DFT results

ScNiP (F-43m) was studied in LDA, where its V/N equals 14.4 Å3/atom.